Simulation summary

compound & symmetry & system & theory & theoretical band gap in LDA [eV] \\
\hline
ZnMnN2 & P3m1 & compare: mixture & DFT-LDA & 0.32 \\
Sn16OTe15 & Im-3m & compare: mixture & DFT-LDA & 0.00 \\
PbCu$_{15}$Zn$_8$GaSn$_7$S$_{32}$ & P1 & compare: mixture & DFT-LDA & 0.10 \\
NiP & Pbca & compare: mixture & DFT-LDA & 0.00 \\